DFT results

Within PBEsol, t-HfO2 (space group P42/nmc) co-doped with 12.5% Gd and 6.25% Si on cation sites plus 3.12% compensating V_O per O site (zero stress, one Hf26Gd4Si2O62 special quasirandom structure (SQS)) (remark: the same calculation in r2SCAN+rVV10 missed its lab check; the tetragonal cell is distorted, and is tetragonal only on average) is found to have a direction-averaged clamped-strain static permittivity of 26.2, an ε_min^S (static, smallest principal value) of 22.1, an intermediate principal low-frequency dielectric constant at constant strain, ionic plus electronic of 27.4 and a maximum principal value of the clamped static dielectric tensor (constant strain) of 29.2.
Within r²SCAN+rVV10 with PBEsol's Born charges and ε∞, perovskite CaTiO3 with 1 Al for Ti and 1 interstitial H in 8 formula units (lowest arrangement found, stress-free, space group P1, pseudocubic axes a ≤ b ≤ c, single domain at 0 K and fixed strain) (remark: this method missed its lab check; the cell is polar, so this may be a frozen ferroelectric's response; r2SCAN+rVV10 overestimates undoped CaTiO3's permittivity) is found to have an average static dielectric constant of 137, a static ε_r (E ∥ a) of 92.5, a total (electronic + ionic) dielectric constant along b of 154 and a static dielectric constant along c of 165.
Within HSE06, Te-substituted Pca2₁ ZrO2, 3.12% of cation sites (zero stress, one Zr31TeO64 special quasirandom structure (SQS)) is found to have a direction-averaged clamped-strain static permittivity of 25.2, a static dielectric constant along the long a axis at fixed strain of 22.1, a low-frequency dielectric constant along [010], clamped cell of 27.3 and an ε_c at fixed strain (static, polar axis) of 26.3.
t-Hf0.5Zr0.5O2:Ca (P42/nmc) with 3.12% Ca on the cation sublattice and 1.56% charge-compensating V_O on the O sublattice (ε_xx = ε_yy = -3% referred to the polar phase's (111) plane, this phase's own lowest-energy orientation, one SQS realization, Zr16Hf15CaO63) was studied in r²SCAN+rVV10 (remark: this method missed its lab check; the tetragonal cell is distorted, and is tetragonal only on average), where its direction-averaged clamped-strain static permittivity equals 21.8, its out-of-plane static permittivity at fixed strain, fourfold axis about 55° from the film normal equals 18.4, its ε_min^S (static, smallest principal value) equals 16.5, its intermediate principal low-frequency dielectric constant at constant strain, ionic plus electronic equals 20.8 and its maximum principal value of the clamped static dielectric tensor (constant strain) equals 28.0.